Simulation summary

We ran r²SCAN+U on rubidium magnesium vanadium fluoride (Rb4Mg3VF12) [Im-3m, #229] and found that its V_zz(Rb) is 0.90 ×10²¹ V/m², its asymmetry parameter of the electric field gradient at Rb is 0.00, its magnitude of C_Q(Rb) is 2.90 MHz, its maximum rubidium nuclear quadrupole resonance (NQR) frequency is 1.45 MHz, its V_zz(Mg) is -0.47 ×10²¹ V/m² and its asymmetry parameter of the electric field gradient at Mg is 0.00.